Calculated properties

SnCl2F [I4/mmm, No. 139], at 2 GPa / DFT-HSE06 / theoretical bandgap energy 1.95 eV
Co2WSi3 [P-4m2, No. 115], -0.8% biaxial strain in the (001) plane / DFT-HSE06 / theoretical bandgap energy 0.54 eV
CrPt6Sb [P4/mmm, No. 123] / DFT (LDA) / theoretical bandgap energy 0.00 eV
Zr2Co2Ag [Immm, No. 71], on the lattice of Zr2Co2Cu / DFT-PBEsol / theoretical bandgap energy 0.00 eV
Al2S3 [I41md], on the lattice of Al2Se3 / DD-r2SCANH / theoretical bandgap energy 5.16 eV [observed: unstrained Al2S3 (α, P61): band gap = 4.1 eV (300 K)]
AcOH [R-3m, No. 166] / DFT-PBEsol / theoretical bandgap energy 3.10 eV
PbSnTe2 [P-1], P-1 order / DFT (LDA) / theoretical bandgap energy 0.15 eV
ordered Al0.8Ga0.2P [I-4, No. 82] / DFT-HSE06 / theoretical bandgap energy 2.30 eV
KMgCuSe2 [P2/c], on the lattice of KMgCuS2 / DFT-PBEsol / theoretical bandgap energy 1.86 eV
SnPt2STe4Se [Cm, No. 8], +4.5% shear strain between [001] and [010] / HISS / theoretical bandgap energy 0.00 eV
C6H8B2O4 [P-1, No. 2] / DD-PBE0 / theoretical bandgap energy 5.83 eV
Sc6Co3AsP2 [C2, No. 5], at 5 GPa / DFT-HSE06 / theoretical bandgap energy 0.00 eV
CdGeI4 [C2/m, No. 12] / evGW0@PBEsol / theoretical bandgap energy 2.90 eV
V2Au [C2/m, No. 12], +1% biaxial strain in the (100) plane, other dimensions held / mBEEF / theoretical bandgap energy 0.00 eV
U2Co3Si [P63/mmc, No. 194] / DFT-PBEsol / theoretical bandgap energy 0.00 eV
KAg2PCl6 [R3], +3% biaxial strain in the (0001) plane, other dimensions held / rSCAN / theoretical bandgap energy 2.93 eV